Simulation summary

Formula & Space group & Method & Result \\
\hline
Ca$_{2}$Pt$_{4}$Al$_{3}$Sn & P$\bar{4}$m2 & r2SCAN & mean Bader basin volume (Ca) 13.7 Å³; mean Bader basin volume (Pt) 31.3 Å³; mean Bader basin volume (Al) 7.4 Å³; mean Bader basin volume (Sn) 20.2 Å³ \\
PdTiF$_{6}$ & R$\bar{3}$ & r2SCAN & mean Bader basin volume (Pd) 14.7 Å³; mean Bader basin volume (Ti) 6.5 Å³; mean Bader basin volume (F) 14.5 Å³ \\
La$_{2}$YbSe$_{4}$ & I$\bar{4}$2d & r2SCAN+rVV10 & mean Bader basin volume (La) 21.1 Å³; mean Bader basin volume (Yb) 16.7 Å³; mean Bader basin volume (Se) 30.3 Å³ \\
LaZn$_{3}$Si$_{2}$ & C2/m & r2SCAN & mean Bader basin volume (La) 22.2 Å³; mean Bader basin volume (Zn) 15.9 Å³; mean Bader basin volume (Si) 20.5 Å³ \\
LiTlPb$_{2}$Cl$_{6}$ & R3 & r2SCAN+rVV10 & mean Bader basin volume (Li) 4.0 Å³; mean Bader basin volume (Tl) 31.9 Å³; mean Bader basin volume (Pb) 24.6 Å³; mean Bader basin volume (Cl) 33.7 Å³ \\
Rh$_{2}$AuIn & P4/mmm & r2SCAN & mean Bader basin volume (Rh) 16.1 Å³; mean Bader basin volume (Au) 17.6 Å³; mean Bader basin volume (In) 14.2 Å³ \\
Ru2SnGe & P4/mmm & r2SCAN & mean Bader basin volume (Ru) 16.3 Å³; mean Bader basin volume (Sn) 15.1 Å³; mean Bader basin volume (Ge) 12.7 Å³ \\
C$_{16}$H$_{22}$ORu & P$\bar{1}$ & r2SCAN+rVV10 & mean Bader basin volume (Ru) 13.2 Å³; mean Bader basin volume (H) 6.6 Å³; mean Bader basin volume (C) 8.8 Å³; mean Bader basin volume (O) 19.0 Å³ \\
KThPt$_{2}$Sb$_{2}$ & P$\bar{3}$m1 & r2SCAN+rVV10 & mean Bader basin volume (K) 22.3 Å³; mean Bader basin volume (Th) 21.3 Å³; mean Bader basin volume (Pt) 28.1 Å³; mean Bader basin volume (Sb) 32.3 Å³ \\
V9O21(PO4) & I-4 & r2SCAN & mean Bader basin volume (V) 6.5 Å³; mean Bader basin volume (P) 2.7 Å³; mean Bader basin volume (O) 13.2 Å³ \\
ThMn12-type ZrFe12 & I4/mmm & r2SCAN & mean Bader basin volume (Zr) 14.2 Å³; mean Bader basin volume (Fe) 12.7 Å³ \\
RbK(OH)Br & P21/m & r2SCAN+rVV10 & mean Bader basin volume (Rb) 28.7 Å³; mean Bader basin volume (K) 21.0 Å³; mean Bader basin volume (O) 20.7 Å³; mean Bader basin volume (H) 3.9 Å³; mean Bader basin volume (Br) 44.7 Å³ \\
Ba$_{5}$V$_{5}$O$_{14}$ & C2 & r2SCAN+U & mean Bader basin volume (Ba) 22.6 Å³; mean Bader basin volume (V) 7.8 Å³; mean Bader basin volume (O) 13.9 Å³ \\
Li$_{2}$SrHfCl$_{8}$ & P$\bar{1}$ & r2SCAN+rVV10 & mean Bader basin volume (Li) 3.7 Å³; mean Bader basin volume (Sr) 19.4 Å³; mean Bader basin volume (Hf) 11.4 Å³; mean Bader basin volume (Cl) 33.7 Å³ \\
Ba$_{2}$YPtO$_{6}$ & Fm$\bar{3}$m & r2SCAN & mean Bader basin volume (Ba) 22.5 Å³; mean Bader basin volume (Y) 11.6 Å³; mean Bader basin volume (Pt) 11.4 Å³; mean Bader basin volume (O) 13.0 Å³ \\
Mg$_{4}$Pd$_{5}$Ga & P4/mmm & r2SCAN & mean Bader basin volume (Mg) 5.5 Å³; mean Bader basin volume (Pd) 24.1 Å³; mean Bader basin volume (Ga) 12.1 Å³ \\